Calculated properties

Within PBE+rVV10L, a 2D form of WSSe (R3m, #160) (2 ML) (remark: doubtful) is found to have an effective mass of electrons of 0.68 m₀.
In5AlAs6 (P3m1) was studied in PBEsol0, where its calculated largest energy gap near the Fermi level equals 1.223 eV and its calculated highest occupied to lowest unoccupied eigenvalue gap equals 1.223 eV.
Within r²SCAN, a (100)-oriented surface of Sc2O3 (C2/m, #12) (11.3 Å thick layer) is found to have a conduction band minimum below the vacuum level of 2.53 eV.
Within GGA-PBE, the (010) surface of In3Al2As4Sb (Cm) (6.4 Å film) is found to have a calculated E_gap of 0.31 eV.
A phosphorus atom occupying an oxygen lattice site (site 6 of 6) in ordered In0.5Ga1.5O3 (Cm, #8) (1 out of 18) was studied in optB88-vdW, where its net spin magnetic moment per cell equals 1 μB and its largest local magnetic moment (spin contribution) equals 0.344 μB.
Within GGA-PBEsol, ZnCd3Te3Se (Amm2, #38) is found to have an effective mass of electrons of 0.06 m₀.
The (100) surface of WFeCo2P2 (Pmn21) (7.2 Å film) was studied in GGA-PBEsol, where its E_surf equals 2.64 J/m^2.
Within PW91, a thin film exposing the (0001) face of TaSi2 (about 9 Å thick, with molybdenum in place of the outermost tantalum) is found to have a work function Φ of 4.47 eV.
A (0001)-oriented surface of Mo2As2O (R-3m, #166) (18.9 Å thick layer) was studied in r²SCAN, where its density of states N(E) averaged over approximately EF ± 0.2 eV equals 0.801 states/eV per atom.
ordered Sc0.75Al0.25N (Pmmm, #47) was studied in AM05, where its enthalpy of formation equals -1.72 eV atom⁻¹.
A silver atom occupying a zinc lattice site in ZnGeN2 (R3m, #160) (doped with 14.3% silver) was studied in PBE+D3, where its calculated highest occupied to lowest unoccupied eigenvalue gap equals 0.000 eV.
Within MACE-MPA-0 (machine-learned potential), a (110)-oriented surface of AlSb (13.2 Å thick layer) is found to have an E_surf of 0.53 J/m^2.
A (11-20)-oriented surface of AgMg (R-3m, #166) (4.5 Å thick layer) was studied in LDA, where its work function Φ equals 3.77 eV.
Within r2SCAN+D3(BJ)-ATM, a 2D form of 2H-TaS2 (P63/mmc, #194) (3 ML) is found to have a cleavage energy of 0.33 J/m^2.
A gallium atom occupying a nickel lattice site (site 3 of 3) in Ni3TeO6 (R3, #146) (1 out of 12) was studied in GGA-PBEsol (remark: doubtful: the moment doesn't fit the electron count, so bands are partly filled on this k-mesh), where its net spin magnetic moment per cell equals 5.476 μB and its largest local magnetic moment (spin contribution) equals 1.424 μB.
As substituting for Se (site 1 of 3) in Cd2SSe (P3m1) (1 in 9) was studied in r²SCAN, where its substitution energy equals 2.21 eV.
Within GGA-PBEsol, the (100) surface of VNbO4 (P-421m) (4.7 Å film) is found to have a density of states N(E) averaged over approximately EF ± 0.2 eV of 0.461 states/eV per atom, a spin polarization P close to the Fermi level of 97.86 % and a largest local magnetic moment (spin contribution) of 1.672 μB.
Li4Mg (C2/m) was studied in r²SCAN (remark: doubtful: it includes the strain energy of another functional's geometry), where its enthalpy of formation equals -0.02 eV atom⁻¹.
A thin film exposing the (110) face of GaLiNaH2 (film thickness ~8 Å, plane indexed on the ordered lattice, K replacing the outermost Na atoms) was studied in GGA-PBE, where its work function Φ equals 1.55 eV.
Within GGA-PBEsol, ScMgCaGe2 (Cmmm, #65) is found to have a density of states N(E) averaged over approximately EF ± 0.4 eV of 0.488 states/eV per atom.
Within SevenNet-l3i5 (machine-learned potential), the neutral germanium self-interstitial in SnSi4C3Ge2 (Cm, #8) (30 atoms per supercell, pure elements as reference) is found to have a formation energy of 0.80 eV.
Within PW91, SnZrO4 (Cmmm, #65) is found to have a calculated largest energy gap near the Fermi level of 2.376 eV and a calculated highest occupied to lowest unoccupied eigenvalue gap of 2.376 eV.
Within r²SCAN, a gallium atom occupying a tin lattice site (next to 4 S and 2 Se) in ordered SnS1.25Se0.75 (R3m, #160) (doped with 12.5% gallium) is found to have a lattice parameter a of 7.369 angstrom, a c of 18.67 angstrom, an average nearest-neighbor distance at the 6-coordinate dopant site of 2.544 angstrom and a lattice volume change on a per-atom basis of -1.971 %.
Within vdW-DF, a magnesium atom occupying a lutetium lattice site in LuY2LaO6 (P3m1, #156) (1 out of 4) (remark: doubtful) is found to have a net spin magnetic moment per cell of 0.000 μB and a largest local magnetic moment (spin contribution) of 0.000 μB.